First-principles data

ε-Ti2N, biaxially strained by -2.4% in the (001) plane
functional: rSCAN
calculated band gap: 0.00 eV

HfZrN2 [Pmmn], +2% biaxial strain in the (001) plane, other dimensions held
functional: DFT-r2SCAN
calculated band gap: 0.00 eV